First-principles data

compound	symmetry	case	functional	magnetic moment [μB per atom]
LaFe2Si(11-20) slab	R-3m	4.0-Å-thick slab	HSE06 hybrid DFT	1.27